At the GGA-PBEsol level, AsGa$_3$NP (Cm) (+2% biaxial strain parallel to (001)) shows an atomic volume of 18 Å³/atom.
According to GGA-PBEsol, D019 YAl3 (P63/mmc) (-2.4% biaxial strain in the (0001) plane) has an atomic volume of 19 Å³/atom.